Computed values

r2SCAN+rVV10 gives an antiparallel bilayer of CdI<sub>2</sub>-type ZnBr<sub>2</sub> on GaSe in AbbA BaC stacking (sites lettered from the bottom, anions in capitals, strained to a common lattice) (remark: not checked against measurements; rough, as the fitted sliding curve is poor) an ω<sub>shear</sub> (rigid layers) of 12.9 cm⁻¹.